Computed values

Formula	Symmetry	Functional	Permittivity at 633 nm (ε1)	Permittivity at 633 nm (ε2)
V2W3Mo	C2/m	DFT-r2SCAN	-1.3	26
tetragonal Ca-La-Au compound Ca$_2$LaAu$_3$	P4/mmm, tetragonal	DFT-r2SCAN	-8.7	6.7